Calculated properties

Calculations on B-terminated ReB$_{2}$ (0001) covered by Al (111) with r2SCAN+rVV10 (remark: the work of adhesion missed its lab check) yield a contact angle of 32 degrees.

With r2SCAN+rVV10, we obtain for CoSi$_{2}$ (111) covered by Cu$_{3}$Au (111) a contact angle of 24 degrees.

With r2SCAN+rVV10, we obtain for MoN (10−11) covered by Pt (111) (remark: this method failed its lab check) a contact angle of 50 degrees.

With r2SCAN+rVV10, we obtain for TiO2-terminated BaTiO$_{3}$ (001) covered by Zn (0001) (remark: this method failed a lab check: a work of adhesion's change between two substrates) a contact angle of 86 degrees.

With r2SCAN+rVV10, we obtain for Zn(0001) on ZrSiO4(101) (zircon structure) (remark: this method failed a lab check: a work of adhesion's change between two substrates) a contact angle of 44 degrees.

With r2SCAN+rVV10, we obtain for PtSi (111) covered by Au (111) a contact angle of 47 degrees.

Calculations on TiSi-terminated Ti$_{5}$Si$_{3}$ (0001) covered by Ir (111) with r2SCAN+rVV10 (remark: this method failed its lab check) yield a contact angle of 38 degrees.

With r2SCAN+rVV10, we obtain for Sc-terminated ScB$_{2}$ (0001) covered by Sc (0001) a contact angle of 37 degrees.

With r2SCAN+rVV10, we obtain for VB (101) covered by Cr (110) a contact angle of 72 degrees.

Calculations on TaSi$_{2}$ (11−21) covered by Ti (0001) with r2SCAN+rVV10 (remark: this method failed its lab check) yield a contact angle of 12 degrees.

With r2SCAN+rVV10, we obtain for YOF (0001) covered by Bi (0001) (remark: this method failed a lab check: a work of adhesion's change between two substrates) a contact angle of 85 degrees.

With r2SCAN+rVV10, we obtain for C-terminated MoC (0001) covered by Au (001) a contact angle of 19 degrees.

With r2SCAN+rVV10, we obtain for B-terminated ReB$_{2}$ (0001) covered by Pt (111) a contact angle of 56 degrees.

With r2SCAN+rVV10, we obtain for BaO-terminated BaZrO$_{3}$ (001) covered by Sb (0001) (remark: this method failed a lab check: a work of adhesion's change between two substrates) a contact angle of 73 degrees.

With r2SCAN+rVV10, we obtain for SrO (001) covered by K (110) (remark: this method failed a lab check: a work of adhesion's change between two substrates) a contact angle of 54 degrees.

With r2SCAN+rVV10, we obtain for CeO$_{2}$ (111) covered by Bi (0001) (remark: this method failed a lab check: a work of adhesion's change between two substrates) a contact angle of 57 degrees.

Calculations on diamond-type C (110) covered by Co (0001) with r2SCAN+rVV10 (remark: this method failed its lab check) yield a contact angle of 41 degrees.

With r2SCAN+rVV10, we obtain for Au(001) on NiGe(111) (MnP structure) a contact angle of 58 degrees.

Calculations on Sn-terminated SrSnO$_{3}$ (010) covered by TiN (001) with r2SCAN+rVV10 (remark: this method failed its lab check) yield a contact angle of 53 degrees.

With r2SCAN+rVV10, we obtain for Au(001) on C-ended WC(0001) (tungsten carbide structure) (remark: the work of adhesion missed its lab check) a contact angle of 0 degrees.

With r2SCAN+rVV10, we obtain for Zr-terminated SrZrO$_{3}$ (010) covered by TiN (001) (remark: this method failed a lab check: a work of adhesion's change between two substrates) a contact angle of 59 degrees.

Calculations on TiN(001) on W-ended W2B(001) (CuAl2 structure) with r2SCAN+rVV10 yield a contact angle of 50 degrees.

With r2SCAN+rVV10, we obtain for N-terminated Ta$_{2}$N (0001) covered by TiN (001) a contact angle of 67 degrees.

With r2SCAN+rVV10, we obtain for MgAl$_{2}$O$_{4}$ (001) covered by Li (110) (remark: this method failed its lab check) a contact angle of 55 degrees.